Calculations on InBSb2 in R3m (at 3 GPa) with PBEsol yield a volume of 24 Å³/atom.

With PBE, we obtain for VNbP2 in P3m1 (at 6 GPa) a lattice constant a of 4.097 Å, a lattice constant c of 4.798 Å, a density of 4.899 g/cm³, a mean distance to the nearest neighbour of 2.365 Å and a mean distance from the V site to its 5 nearest neighbours of 2.379 Å.

Calculations on InGaTe2 in P3m1 with LDA (remark: doubtful: it includes the strain energy of another functional's geometry) yield an energy of formation of -0.3 eV/atom.

Calculations on Mn3Co3Ga2 in P-4m2 with revTPSS (remark: doubtful: it includes the strain energy of another functional's geometry) yield an energy of formation of -0.2 eV/atom.

Calculations on Ta2Nb4O15 in Cm with SevenNet-l3i5 (machine-learned potential) yield a volume of 13 Å³/atom.

With r2SCAN+rVV10, we obtain for Al3B4N7 in Cm a shortest distance from N to its first shell of neighbours of 1.418 Å and a longest distance from N to its first shell of neighbours of 1.572 Å.

Calculations on AlB2N3 in P63mc (+0.5% biaxial strain in the (0001) plane) with LDA (remark: without LO-TO splitting) yield a top optical phonon of 1251 cm-1.

Calculations on cubic SbNa3 in Fm-3m with BLYP yield a mean electron mass of 0.04 m_e.

Calculations on K2Si3C in R32 (on the lattice of Ba2Si3C) with PBE yield a density of states within about 0.4 eV of the Fermi level of 0.573 states/eV per atom.

With HSE06@PBE, we obtain for MgTlH3 in Pm-3m (+2% biaxial strain in the (110) plane) a calculated smallest direct gap of 3.646 eV.

With PBE, we obtain for NaBaTiBiO6 in F-43m (remark: doubtful) a hole mass (harmonic mean over directions) of 1.330 m_e.

Calculations on CoPtPdMn in Pmmm (-0.8% uniaxial strain along [010]) with MACE-MPA-0 (machine-learned potential) yield an energy relative to the unstrained cell of 0.427 meV/atom and a uniaxial stress, positive in tension of -1.190 GPa.

With PBE, we obtain for beta-Ge3N4 in P63/m (-0.75% biaxial strain in the (0001) plane) (remark: doubtful: it includes the strain energy of another functional's geometry) an energy relative to the unstrained cell of 8.710 meV/atom.

With PBE, we obtain for TiNb2TaC4 in P2/m (+1.6% biaxial strain in the (010) plane, other dimensions held) a density of states within about 0.2 eV of the Fermi level of 0.358 states/eV per atom, an energy relative to the unstrained cell of 11.59 meV/atom and a mean in-plane stress, positive in tension of 10.70 GPa.

Calculations on CuGaSe2 in Pmn21 (+1% biaxial strain in the (100) plane) with LDA yield a density of states within about 0.2 eV of the Fermi level of 0.054 states/eV per atom, an energy relative to the unstrained cell of 1.619 meV/atom and a mean in-plane stress, positive in tension of 1.246 GPa.

Calculations on NbW3S8 in P63/mmc with PBE+D3(BJ) yield an energy of formation of -1.0 eV/atom.